DFT results

Crystal & Method & Remark & log10(k∞,max/s⁻¹) at 200 °C & log10(k∞,max/s⁻¹) at 300 °C & log10(k∞,max/s⁻¹) at 400 °C \\
\hline
gas-phase reaction Li(allyl) → Li + allyl & a collision-limit estimate on ωB97M(2)//PBE0-D3(BJ) & not checked against measurements & -6.8 & -2.8 & 0.1 \\